Computed values

ceria (CeO2) in Fm-3m by PBEsol → E_form -3.50 eV atom⁻¹; vs measured: formation enthalpy = -1088.7 kJ/mol (298 K)
BaHfSe3 in Cmcm, orthorhombic, (001) slab, d_slab = 10.4 Å by WC → valence band maximum below the vacuum level 4.74 eV
Mg2PtSn in P63/mmc, (0001) surface, 16.9 Å film by r2SCAN → E_surf 0.94 J m⁻²
Ba2PtPd3Ga4 in C222, orthorhombic, substitutional Ag on the Pd site (5-fold site), 1/9 substitution by PBEsol → N(E) within ~0.4 eV of EF 0.528 states/eV per atom
BaCa2LaAg4 in R-3m by r2SCAN → unit-cell parameter a 5.380 Å, lattice parameter c 26.93 Å
W3MoS6Se2 in P-6m2, neutral Se vacancy, 36-atom cell, from the pure elements by r2SCAN (remark: doubtful: it includes the strain energy of another functional's geometry) → E_form 2.56 eV
cobalt monosilicide in Pnma, orthorhombic, (100) slab, d_slab = 10.6 Å by r2SCAN+rVV10 → N(E) within ~0.2 eV of EF 0.429 states/eV per atom, spin polarization near the Fermi level -8.71 %, maximum spin magnetic moment on a single atom 1.346 μB
C15 TiCo2 in Fd-3m, As substituting for Ti, 1 in 8 by HSEsol → N(E) within ~0.4 eV of EF 0.473 states/eV per atom, spin polarization near the Fermi level 5.87 %, total spin magnetic moment of the cell 18.42 μB, maximum spin magnetic moment on a single atom 1.836 μB